Task: estimate the optB86b-vdW on r2SCAN geometries result for vacancy-mediated La diffusion in Zr (P6<sub>3</sub>/mmc) (on Zr's site, paired with a vacancy of Zr) (remark: the same calculation in r2SCAN missed its lab check on differences between solutes).
Answer: activation energy for diffusion including vacancy formation, thermal equilibrium vacancies 2.51 eV and diffusion activation energy at constant vacancy concentration 0.34 eV

Q: What does r2SCAN give for Ca_Ga at a perfect a-type screw dislocation in the basal plane in GaN (P6<sub>3</sub>mc) (Burgers vector 1/3⟨11-20⟩, line along ⟨11-20⟩, core structure: shuffle set, in the middle of a six-membered ring, one defect per 12.7 Å of line)?
A: The d<sub>NN</sub>(Ca) at the dislocation core, q = -1 is 2.27 Å, the Löwdin Q(Ca), core site, charge state -1 is 1.84 e, the separation between the most favourable binding site and the centre of the dislocation core in charge state -1 is 1.2 Å and the excess Voronoi volume, in the undecorated dislocation core, of the lowest-energy site for defect charge -1 is 2.1 %.

Q: What does HSE06 give for a substitutional Be impurity at the Al site (Be<sub>Al</sub>) in alpha-Al<sub>2</sub>O<sub>3</sub> (R-3c) (net spin 3 μB at charge +2 and 2 μB at charge +1) (remark: the spin is unsure; from an extrapolated curve; such barriers missed their lab check, and real ones can be far lower)?
A: The Marcus barrier for hole capture in charge state +1 is 0.11 eV.

Q: What does rev-vdW-DF2 give for Si<sub>2</sub>H<sub>6</sub>* → SiH<sub>3</sub>SiH<sub>2</sub>* + H* on a CoSi(100) slab (Co/Si-terminated) with a preadsorbed EtCp coverage of 1.9 nm⁻² (1.56 nm² cell) (remark: not checked against measurements; it may split as it lands)?
A: The Δ<sub>r</sub>E for separately adsorbed species is -0.41 eV.

Task: estimate the harmonic transition-state theory on optB88-vdW//rev-vdW-DF2 result for the reaction CH3OH* → CH2OH* + H* on Ru(0001) precovered with 1.9 (Cp) per nm² (1.59 nm² cell) (remark: the same calculation in rev-vdW-DF2 missed its lab check on clean surfaces' barriers; any barrier to entering the layer is left out).
Answer: base-10 logarithm of the reaction probability per incident gas molecule at 300 °C, if not blocked by the layer -4.8

Q: What does r2SCAN-D4/SMD//B3LYP-D4 give for the aqueous cleavage of the Si-O bond of Si-OH at a corner of the cube Si8O12, whose other corners bear H (a cluster model of SiO2) by F⁻ (3 further explicit waters, etchant at 1 mol/L, associative path) (remark: this method missed its lab check)?
A: The activation free energy at 25 °C (largest rise from the reactants or any earlier minimum) is 99.5 kJ/mol and the log10 of the pseudo-first-order Eyring rate constant per bond in s⁻¹ at 25 °C and 1 mol/L etchant is -4.6.

Q: What does r2SCAN+rVV10 give for Se<sub>2</sub>W (P6<sub>3</sub>/mmc) (2H polytype, in shear on (0001) along [2-1-10], other stresses relaxed)?
A: The elastic strain energy per atom at a shear strain of 1.4% is 0.2 meV/atom, the elastic strain energy per atom at a shear strain of 3.5% is 1.2 meV/atom, the elastic strain energy per atom at a shear strain of 5.2% is 2.5 meV/atom, the elastic strain energy per atom at a shear strain of 6.1% is 3.2 meV/atom, the elastic strain energy per atom at a shear strain of 7% is 3.9 meV/atom and the elastic strain energy per atom at a shear strain of 7.9% is 4.7 meV/atom.

Q: What does HSE06 on r2SCAN geometries give for a Ga atom (bonded to 4 O; 3.26 Å from the defect) at an O vacancy (charge 0; the missing O was bonded to 1 In and 2 Ga; nearest metals Ga at 1.8 Å, In at 1.8 Å, Ga at 2.8 Å, Ga at 3.3 Å and Zn at 3.3 Å) in amorphous indium gallium zinc oxide with an atomic ratio of In:Ga:Zn = 1:3:2 (remark: such values missed their lab check; a learned potential made the glass)?
A: The NQCC C_Q for Ga-71 is 22.4 MHz.